formula & space group & system & method & calculated band gap [eV] \\
\hline
Fe$_2$Co & P$\bar{6}$m2 & - & HSEsol & 0.00 \\
Pd$_4$Ag & R$\bar{3}$m & - & HSE06 & 0.00 \\
SrAuAs & P$\bar{6}$m2 & (11$\bar{2}$0) face, film 8.9 angstroms in thickness & N12-SX & 0.72 \\
cobalt trichloride & P$\bar{3}$1m & 2D sheet, 1 ML & HISS & 4.13 \\